Simulation summary

With LAK on r2SCAN geometries, we obtain for an In atom (neighbours O at 2.12, 2.13, 2.21, 2.25, 2.25 and 2.35 Å; nearest metal Zn at 2.87 Å; 4.93 Å from the defect) at an O vacancy (charge +1; the missing O was bonded to 1 In, 1 Ga and 1 Zn; nearest metals Ga at 1.8 Å, In at 2.3 Å, Zn at 2.6 Å, Ga at 3.4 Å and Zn at 3.5 Å) in amorphous phase of In-Ga-Zn-O with 2:1:1 cation stoichiometry (remark: not checked against measurements; a learned potential made the glass; it may ionize in a larger cell; the isotropic part lacks core polarization; this form is never the stable one in HSE06) a ¹¹⁵In isotropic hyperfine coupling constant of 101 MHz, a smallest-magnitude principal value of the ¹¹⁵In hyperfine tensor of 98.0 MHz, a principal hyperfine parameter Aii of ¹¹⁵In (second largest in magnitude) of 99.0 MHz and a ¹¹⁵In hyperfine interaction along the principal axis of strongest coupling of 107 MHz.
Calculations on an In atom (neighbours O at 2.10, 2.14, 2.16, 2.18 and 2.18 Å; nearest metal Ga at 3.36 Å; 3.1 Å from the defect) at interstitial H (charge 0; as H on metal; nearest metals In at 2.3 Å, Ga at 3.1 Å, In at 3.1 Å, Zn at 3.2 Å and In at 3.2 Å) in amorphous InGaZnO4 of low density (5.24 g/cm³) with HSE06 on r2SCAN geometries (remark: a learned potential made the glass; this method's Ga and In couplings were 30 to 70% too small in two measured radicals; the isotropic part lacks core polarization; this form is never the stable one in HSE06) yield a ¹¹⁵In isotropic hyperfine coupling constant of -36.5 MHz, a smallest-magnitude principal value of the ¹¹⁵In hyperfine tensor of -35.6 MHz, a principal hyperfine parameter Aii of ¹¹⁵In (second largest in magnitude) of -36.7 MHz and a ¹¹⁵In hyperfine interaction along the principal axis of strongest coupling of -37.2 MHz.
With DFT (r2SCAN), we obtain for an In atom (neighbours O at 2.12, 2.13, 2.13, 2.15 and 2.16 Å; nearest metal Zn at 2.93 Å; 2.58 Å from the defect) at an O vacancy (charge +1; the missing O was bonded to 2 In and 2 Zn; nearest metals Zn at 2.1 Å, Zn at 2.2 Å, In at 2.3 Å, In at 2.6 Å and Zn at 3.3 Å) in amorphous In-Zn oxide (In:Zn = 1:2) (remark: not checked against measurements; a learned potential made the glass; it may ionize in a larger cell; this method's Ga and In couplings were 30 to 70% too small in two measured radicals; the isotropic part lacks core polarization; this form is never the stable one in HSE06) a ¹¹⁵In isotropic hyperfine coupling constant of 67.8 MHz, a smallest-magnitude principal value of the ¹¹⁵In hyperfine tensor of 66.0 MHz, a principal hyperfine parameter Aii of ¹¹⁵In (second largest in magnitude) of 66.5 MHz and a ¹¹⁵In hyperfine interaction along the principal axis of strongest coupling of 70.8 MHz.
With HSE06 on r2SCAN geometries, we obtain for an In atom (neighbours O at 2.10, 2.13, 2.17, 2.20 and 2.22 Å; nearest metal Zn at 2.99 Å; 2.16 Å from the defect) at an O vacancy holding one H (charge 0; as H on metal; the missing O was bonded to 1 In and 3 Zn; nearest metals Zn at 1.9 Å, Zn at 2.0 Å, In at 2.2 Å, Zn at 2.2 Å and Zn at 3.1 Å) in amorphous phase of In-Ga-Zn-O with 5:1:6 cation stoichiometry (remark: not checked against measurements; a learned potential made the glass; it may ionize in a larger cell; this method's Ga and In couplings were 30 to 70% too small in two measured radicals; the isotropic part lacks core polarization; this form is never the stable one in HSE06) a ¹¹⁵In isotropic hyperfine coupling constant of 163 MHz, a smallest-magnitude principal value of the ¹¹⁵In hyperfine tensor of 156 MHz, a principal hyperfine parameter Aii of ¹¹⁵In (second largest in magnitude) of 157 MHz and a ¹¹⁵In hyperfine interaction along the principal axis of strongest coupling of 177 MHz.